Within LDA, hexagonal LaNiSn (P63/mmc) is found to have a volume of 22.3 A^3/atom.